## Mn4FeNi5(100) slab [C2/m, monoclinic], thickness t = 11.5 Å
HSEsol results
E_vac − EF: 3.88 eV

## CaAuZn2, slab cut parallel to the (010) plane, thickness ≈ 10 Å, indices referred to the ordered cell, Li substituted for the outermost Ca
DFT-PBEsol results
E_vac − EF: 3.71 eV

## AgCuAu2Sn2(010) slab [Cmme, orthorhombic], thickness t = 6.6 Å
DFT-HSE06 results
remark: doubtful
E_vac − EF: 4.39 eV

## Y3Pd2Sn3(10-10) slab [P-62m, hexagonal], thickness t = 19.6 Å
optB88-vdW results
E_vac − EF: 3.80 eV

## RuIr3(110) slab [P4/mmm, tetragonal], thickness t = 9.5 Å
DFT-PBEsol results
E_vac − EF: 5.47 eV

## Ni3Si4 [R-3m], (11-20) surface, 9.0 Å film
DFT-r2SCAN results
E_vac − EF: 4.92 eV

## U2Ir2Sn [P4/mbm], (100) surface, 7.6 Å film
rVV10 results
E_vac − EF: 3.58 eV

## Ca2Mg3Au2Ga [Cm], (010) surface, 6.5 Å film
DFT-PBEsol results
E_vac − EF: 3.32 eV

## Ge2SnTe4(110) slab [C2/m, monoclinic], thickness t = 11.6 Å
DFT-r2SCAN results
E_vac − EF: 4.86 eV

## Sc2NiCu6(100) slab [C2/m, monoclinic], thickness t = 10.9 Å
DFT-PBEsol results
E_vac − EF: 4.50 eV

## Zr2PdZn2(101) slab [P4/mbm, tetragonal], thickness t = 10.0 Å
vdW-DF-C09 results
E_vac − EF: 3.21 eV

## Hf2Ti2Se7Te [Pm, monoclinic], two-dimensional crystal, 1 ML
DFT (LDA) results
remark: doubtful
E_vac − EF: 5.45 eV

## Sc2RuBi(110) slab [P4/mmm, tetragonal], thickness t = 9.2 Å
r2SCAN+SOC results
E_vac − EF: 4.00 eV

## Ti3GaC [P4/mbm], (100) surface, 8.7 Å film
DFT-PBEsol results
E_vac − EF: 2.63 eV

## TaW [Fd-3m], (311) surface, 5.8 Å film
DFT-r2SCAN results
E_vac − EF: 3.98 eV

## Nb4CrSi3, slab cut parallel to the (101) plane, with a thickness of about 9 Å
DFT-HSE06 results
remark: doubtful: this k-mesh is coarse for a metal
E_vac − EF: 4.15 eV

## Sc5HfN6(010) slab [C2/m, monoclinic], thickness t = 14.2 Å
r2SCAN+SOC results
E_vac − EF: 2.10 eV

## RhCo2(001) slab [P4/nmm, tetragonal], thickness t = 10.4 Å
DFT-PBEsol results
E_vac − EF: 5.12 eV

## FeTa2S6 [C2/m], sheet, 2 layers
r2SCAN+rVV10 results
remark: doubtful
E_vac − EF: 5.53 eV

## Zr2Sb(100) slab [I4/mmm, tetragonal], thickness t = 10.2 Å
r2SCAN+SOC results
E_vac − EF: 3.56 eV

## RuCoCu, slab cut parallel to the (10-10) plane, with a thickness of about 9 Å
DFT-HSE06 results
remark: doubtful
E_vac − EF: 4.36 eV

## CoPdNi5(11-20) slab [R3m, rhombohedral], thickness t = 6.3 Å
DFT-PBEsol results
E_vac − EF: 4.66 eV

## HfPdAu2(001) slab [Pmmn, orthorhombic], thickness t = 20.0 Å
HISS results
E_vac − EF: 4.57 eV

## MgSc2N(11-20) slab [P63/mmc, hexagonal], thickness t = 4.8 Å
GAM results
E_vac − EF: 3.16 eV